TASK on r2SCAN geometries run on 4H-SiC:Cd (P63mc, [Cd] = 3.0×10²¹ cm⁻³, 6.25% of C sites), periodic array of neutral dopants, site beside 4 Si (hexagonal), at the undoped r2SCAN lattice, site symmetry 3m, no spin-orbit coupling (remark: not checked against measurements; the structure may be peculiar to so small a cell; another form is close in energy, and other methods may prefer it) finished: computed mean energy of the Cd p in-gap level relative to the valence band maximum = 2.31 eV, computed minimum energy of the Cd p in-gap band above the VBM = 1.99 eV, computed top of the Cd p level in the gap, above the valence band edge = 2.59 eV, occupation of the Cd p level between the VBM and CBM = 100 %, Cd character of the Cd p-like in-gap state = 31 %